DFT results

Crystal & Space group & Case & Functional & Remark & Result \\
\hline
ScAgHfSe4 & Imma & - & HSE & - & calculated band gap 1.12 eV \\
MnCuCoAl & F-43m & - & HSE & without LO-TO splitting & top optical phonon 287 cm-1 \\
RuCrSb$_{2}$ & Pmc2$_{1}$, No. 26 & ↑↓↑↓ spin order & WC & - & density of states within about 0.4 eV of the Fermi level 0.742 states/eV per atom; largest spin moment on one atom 2.452 μB; energy relative to the parallel start 94.60 meV per Cr atom \\
Li3NbO4 & I-43m & - & G0W0+BSE & - & binding energy of the lowest direct exciton 1.330 eV; energy of the lowest bright exciton 5.340 eV; refractive index at 589 nm with excitons 1.962 \\
titanium monosulfide & P$\bar{6}$m2, No. 187 & - & PET-OMat-S (machine-learned potential) & - & bulk modulus 138 GPa \\
CN2OSe2 & P212121 & - & HSE06+D3(BJ) & - & calculated band gap 1.86 eV \\
IrPt5 & C2/m & at 16 GPa & HSE & - & density of states within about 0.2 eV of the Fermi level 0.976 states/eV per atom \\
Mg$_{6}$SnSiO$_{2}$ & P4/mmm, No. 123 & - & LAK & doubtful: it includes the strain energy of another functional's geometry & energy of formation -1.05 eV/atom \\